Computed values

1. monoclinic ordered Ga0.25Al0.75N in Pm: r2SCAN cV(298 K) 0.601 J/g·K
2. SrCuScTe2Se in Cmcm: r2SCAN+rVV10 cV(298 K) 0.273 J/g·K
3. Ba7Ir(BO3)6 in R-3: r2SCAN cV(298 K) 0.368 J/g·K
4. triclinic MgSnF4 in P-1: r2SCAN cV(298 K) 0.590 J/g·K
5. K3BAs2 in C2/c: r2SCAN+rVV10 cV(298 K) 0.489 J/g·K
6. W(PO4)F in C2/c: r2SCAN+U cV(298 K) 0.395 J/g·K
7. MgIn2S4 in I-42m: r2SCAN+rVV10 cV(298 K) 0.410 J/g·K
8. tetragonal Ba2SnO2Se2 in I4/mmm: r2SCAN cV(298 K) 0.280 J/g·K